formula & symmetry & case & method & result \\
\hline
Ca4N2S & Pnma & (001) surface & r²SCAN+rVV10 & semi-local DFT ionization potential (IP) 2.59 eV; EA (semi-local DFT) 0.19 eV \\
VAgN$_{2}$ & I$\bar{4}$2d & - & r2SCAN meta-GGA & ΔH$_{f}$ -0.39 eV atom⁻¹ \\
Cd$_{4}$CsAs$_{3}$ & P4/mmm & neutral cadmium vacancy, Cd-rich & r2SCAN meta-GGA & formation energy 1.28 eV \\
BiBaAs$_{2}$ & C2/m & - & r²SCAN+rVV10 & elongation ratio of the Wulff shape 1.03; flatness of the Wulff construction 1.322; surface area fraction of the dominant form on the equilibrium crystal shape 24 %; ⟨γ⟩_Wulff 0.55 J/m2; ΔE$_{f}$ (5 nm particle) -0.579 eV atom⁻¹; Wadell sphericity of the Wulff polyhedron 0.93 \\
(110) Bi$_{3}$In$_{5}$ surface & I4/mcm & - & r²SCAN+rVV10 & vacuum work function 4.00 eV \\
Be2Ge2As3P & C2 & Nb on Ge's site & the study of a defect in HSE06 (with r²SCAN's lattice and size correction) & donor level below the CBM (HSE06) 1.26 eV; defect acceptor charge transition level (CTL) relative to E$_{V}$ from the HSE06 hybrid functional 0.89 eV; deepest defect transition level measured from the nearer of the VBM and CBM (HSE06) 0.43 eV \\
IrCu3 & R-3m & - & r2SCAN meta-GGA & modulus of rigidity (G) 86 GPa; elastic modulus 227 GPa \\
ZrTeS & P$\bar{3}$m1 & neutral sulfur vacancy & r²SCAN+rVV10 & vacancy-induced change in total magnetic moment 2.1 μ_B \\